According to r2SCAN+rVV10 + harmonic transition-state theory on rescaled rev-vdW-DF2 geometries and vibrations, inward diffusion of O at the Al-terminated γ-TiAl(110) surface (indices of the four-atom cell, the most weakly bound atom of an adsorbed layer of 4.4 O atoms/nm² (3 per cell), with the others left on the surface, from its most stable site on the surface to that up to 2.15 Å deep) (remark: not checked against measurements; the slab may have a lower magnetic state; the shallow and deep sites lie at nearly one depth) has a log10 of the rate constant in s⁻¹ (200 °C) of -3.9, a log10 of the rate constant in s⁻¹ (300 °C) of -1.0 and a log10 of the rate constant in s⁻¹ (400 °C) of 1.1.
According to transition-state theory on r2SCAN+rVV10, the reaction Hf-O + H2 → Hf-H + H-O of one molecule with one Hf-O bond in HfO₂ in the amorphous state (one site chosen for a low-lying TS, d(Hf–O) = 1.92 Å, ∠Hf–O–Hf = 113°, 7 O on the attacked Hf, 2 Hf on the leaving O) (remark: not checked against measurements; a learned potential made the glass; other bonds change too; may be several orders of magnitude too high; the search is unsure in glasses with a metal; the attacked bond doesn't fully break; a higher saddle may lie on the way; no tunnelling or back reaction) has a log10 of the rate constant in s⁻¹ (once the molecule is beside the bond, 25 °C) of 2.1 and a log10 of the rate per bond in s⁻¹ (in equilibrium with the gas at 1 bar, 25 °C) of -4.6.